F_O in amorphous In-Ga oxide (In:Ga = 1:2); HISS (remark: a learned potential made the glass; not checked against measurements); standard deviation over sites of the Fermi level, counted upwards from the conduction band minimum, at which the ion takes two electrons and parts into a neutral O vacancy and a distant ion (charge +1) 0.27 eV
fluorine substituting for oxygen in amorphous indium gallium zinc oxide (In:Ga:Zn = 3:1:1); DD-PBE0 (remark: a learned potential made the glass; not checked against measurements; the sites that gave a value needn't be typical; some of the neutral vacancies are shallow in r2SCAN, and may ionise in a larger cell); standard deviation over sites of the Fermi level, counted upwards from the conduction band minimum, at which the ion takes two electrons and parts into a neutral O vacancy and a distant ion (charge +1) 0.31 eV